## F2 Hg3 S2 (space group I213, No. 199), n-type carriers
r2SCAN + spin-orbit coupling results
Seebeck coefficient α for a doping density of 1e+18/cm³ at room temperature: -361 uV/K
Seebeck coefficient α for a doping density of 1e+19/cm³ at room temperature: -175 uV/K
Seebeck coefficient α for a doping density of 1e+20/cm³ at room temperature: -51 uV/K

## Ag1 B1 O4 Zn2 (space group I-42m, No. 121), valence-band holes
r2SCAN + spin-orbit coupling results
remark: The undoped crystal's own electrons and holes change the coefficient by 10 μV/K or more up to 10¹⁹ per cm³ at 900 K, and the second set's often at heavier doping and lower temperature too. Those values hang on the gap, and on giving electrons and holes the same relaxation time. r2SCAN usually makes a gap too narrow. HSE06 gives these bands a gap of 2.09 eV
Seebeck coefficient α for a doping density of 1e+18/cm³ at room temperature: 685 uV/K
Seebeck coefficient α for a doping density of 1e+19/cm³ at room temperature: 488 uV/K
Seebeck coefficient α for a doping density of 1e+20/cm³ at room temperature: 295 uV/K
Seebeck coefficient α for a doping density of 1e+21/cm³ at room temperature: 129 uV/K

## α-Y2TiO5, n-type carriers
HSE06 + spin-orbit coupling results
Seebeck coefficient α for a doping density of 1e+18/cm³ at room temperature: -657 uV/K
Seebeck coefficient α for a doping density of 1e+19/cm³ at room temperature: -459 uV/K
Seebeck coefficient α for a doping density of 1e+20/cm³ at room temperature: -260 uV/K
Seebeck coefficient α for a doping density of 1e+21/cm³ at room temperature: -69 uV/K

## Cs2MgH4 (cesium magnesium hydride) (space group I4/mmm, No. 139), valence-band holes
r2SCAN + spin-orbit coupling results
Seebeck coefficient α for a doping density of 1e+18/cm³ at room temperature: 667 uV/K
Seebeck coefficient α for a doping density of 1e+19/cm³ at room temperature: 470 uV/K
Seebeck coefficient α for a doping density of 1e+20/cm³ at room temperature: 276 uV/K
Seebeck coefficient α for a doping density of 1e+21/cm³ at room temperature: 108 uV/K

## BeZnSi2As4 (space group I-4), holes
HSE06 + spin-orbit coupling results
Seebeck coefficient α for a doping density of 1e+18/cm³ at room temperature: 457 uV/K
Seebeck coefficient α for a doping density of 1e+19/cm³ at room temperature: 264 uV/K
Seebeck coefficient α for a doping density of 1e+20/cm³ at room temperature: 112 uV/K
Seebeck coefficient α for a doping density of 1e+21/cm³ at room temperature: 41 uV/K

## Na5CuO2S (space group P4/mmm), holes
r2SCAN + spin-orbit coupling results
remark: The holes are so heavy that they may hop rather than move in bands, which the calculation assumes
Seebeck coefficient α for a doping density of 1e+18/cm³ at room temperature: 724 uV/K
Seebeck coefficient α for a doping density of 1e+19/cm³ at room temperature: 526 uV/K
Seebeck coefficient α for a doping density of 1e+20/cm³ at room temperature: 332 uV/K
Seebeck coefficient α for a doping density of 1e+21/cm³ at room temperature: 165 uV/K

## K2PdF4 (space group C2/m), holes
HSE06 + spin-orbit coupling results
remark: The holes are so heavy that they may hop rather than move in bands, which the calculation assumes
Seebeck coefficient α for a doping density of 1e+18/cm³ at room temperature: 797 uV/K
Seebeck coefficient α for a doping density of 1e+19/cm³ at room temperature: 598 uV/K
Seebeck coefficient α for a doping density of 1e+20/cm³ at room temperature: 399 uV/K
Seebeck coefficient α for a doping density of 1e+21/cm³ at room temperature: 196 uV/K

## LiYbSb (lithium ytterbium antimonide) (space group Pnma, No. 62), valence-band holes
r2SCAN + spin-orbit coupling results
remark: The undoped crystal's own electrons and holes change the coefficient by 10 μV/K or more up to 10²¹ per cm³ at 300 K, up to 10²¹ at 600 K and up to 10²¹ at 900 K, and the second set's often at heavier doping and lower temperature too. Those values, of which some even have their sign reversed, hang on the overlap, and on giving electrons and holes the same relaxation time. r2SCAN can close a real gap; The holes are so heavy that they may hop rather than move in bands, which the calculation assumes
Seebeck coefficient α for a doping density of 1e+18/cm³ at room temperature: -76 uV/K
Seebeck coefficient α for a doping density of 1e+19/cm³ at room temperature: -76 uV/K
Seebeck coefficient α for a doping density of 1e+20/cm³ at room temperature: -77 uV/K
Seebeck coefficient α for a doping density of 1e+21/cm³ at room temperature: -87 uV/K

## Sr3Ta2O8 (space group C2/c), holes
r2SCAN + spin-orbit coupling results
remark: The holes are so heavy that they may hop rather than move in bands, which the calculation assumes
Seebeck coefficient α for a doping density of 1e+18/cm³ at room temperature: 745 uV/K
Seebeck coefficient α for a doping density of 1e+19/cm³ at room temperature: 547 uV/K
Seebeck coefficient α for a doping density of 1e+20/cm³ at room temperature: 348 uV/K
Seebeck coefficient α for a doping density of 1e+21/cm³ at room temperature: 142 uV/K

## Ca1 F6 Ge1 (space group Fm-3m, No. 225), n-type carriers
r2SCAN + spin-orbit coupling results
Seebeck coefficient α for a doping density of 1e+18/cm³ at room temperature: -442 uV/K
Seebeck coefficient α for a doping density of 1e+19/cm³ at room temperature: -249 uV/K
Seebeck coefficient α for a doping density of 1e+20/cm³ at room temperature: -89 uV/K
Seebeck coefficient α for a doping density of 1e+21/cm³ at room temperature: -21 uV/K

## Zr2Pt2InSb (zirconium platinum indium antimonide) (space group I-42d, No. 122), valence-band holes
HSE06 + spin-orbit coupling results
Seebeck coefficient α for a doping density of 1e+18/cm³ at room temperature: 548 uV/K
Seebeck coefficient α for a doping density of 1e+19/cm³ at room temperature: 351 uV/K
Seebeck coefficient α for a doping density of 1e+20/cm³ at room temperature: 166 uV/K
Seebeck coefficient α for a doping density of 1e+21/cm³ at room temperature: 45 uV/K

## Ba3ZnON2 (space group P4/mmm), holes
HSE06 + spin-orbit coupling results
Seebeck coefficient α for a doping density of 1e+18/cm³ at room temperature: 547 uV/K
Seebeck coefficient α for a doping density of 1e+19/cm³ at room temperature: 353 uV/K
Seebeck coefficient α for a doping density of 1e+20/cm³ at room temperature: 184 uV/K
Seebeck coefficient α for a doping density of 1e+21/cm³ at room temperature: 91 uV/K